[rev-vdW-DF2] pristine GaN(10-10), ordered monolayer of the alcohol C18H38O (R-OH → RO* + H*, R = octadecyl, H* on a surface anion), surface density 4.06 molecules per nm², 2 in each cell (remark: this kind of calculation missed its lab check): film thickness from the topmost atom of the uncoated substrate to the topmost atom of the monolayer, ignoring hydrogen = 17.6 angstrom
[rev-vdW-DF2] bare Ni(111), ordered monolayer of the carboxylic acid C13H23F3O2 (R-COOH → RCOO* + ½ H2, R = 12,12,12-trifluorododecyl), 4.81 molecules per nm², 1 per cell (remark: this kind of calculation missed its lab check): film thickness from the topmost atom of the uncoated substrate to the topmost atom of the monolayer, ignoring hydrogen = 16.8 angstrom